Calculated properties

| compound | space group | method | mean distance from Ga to its 8 nearest neighbours [Å] |
|---|---|---|---|
| Ir6Cd3Al2Ga | Cmmm, no. 65 | r²SCAN | 2.577 |